Simulation summary

I (Immm) by r2SCAN+rVV10 => lightness in the CIE L*a*b* color space 81, CIE 1976 a* coordinate -2, colour coordinate b* 24, CIELAB chroma C* 24
Pd4Zn3In2 (C2/m) by r2SCAN => bare conduction-electron plasma energy E_p 7.00 eV, minimum unscreened plasma energy over polarizations 5.74 eV, lowest plasmon frequency 12.00 eV, plasmonic quality factor −ε_1/ε_2 at 633 nm 1.1, fraction of incident sunlight absorbed by an opaque specimen 31 %, daylight transmission at 10 nm thickness 43 %
LaCrAl5 (P4/mmm) by r2SCAN => enthalpy of formation -0.17 eV atom⁻¹
LiSc(CO3)2 (R-3) by r2SCAN => shortest C–O bond length 1.28 Å, shortest Sc–O bond length 2.11 Å, shortest Li–O bond length 2.19 Å
Mn2VAl (P4/mmm) by r2SCAN => zz component of the Mn electric-field-gradient tensor in its principal axis system -1.09 ×10²¹ V/m², Mn-site field-gradient asymmetry parameter 0.00, Mn quadrupolar coupling constant C_Q (absolute value) 8.67 MHz, highest ν_NQR(Mn) 2.60 MHz, zz component of the V electric-field-gradient tensor in its principal axis system 1.49 ×10²¹ V/m², V-site field-gradient asymmetry parameter 0.00
K7SrGd2B15O30 (R32) by r2SCAN shifted to the HSE06 gap => refractive index extrapolated to infinite wavelength 1.54, high-frequency dielectric constant 2.37, optical constant n at 589 nm 1.55, long-wavelength birefringence 0.003, Δn at 589 nm 0.003, Abbe's number 70
Li2ErYSe4 (P2/m) by r2SCAN => electron effective mass m_e* at 7° from c 0.43 m_0, electron effective mass along the b axis 0.45 m_0, effective mass of conduction electrons along a direction inclined 7° to the reciprocal lattice vector a* 0.59 m_0
Sc6PdGe2 (P-62m) by r2SCAN => imaginary part of the interband dielectric function at 0.5 eV 44, imaginary part of the interband dielectric function at 0.75 eV 34, imaginary part of the interband dielectric function at 1 eV 34, imaginary part of the interband dielectric function at 1.25 eV 23, imaginary part of the interband dielectric function at 1.5 eV 20, imaginary part of the interband dielectric function at 2 eV 11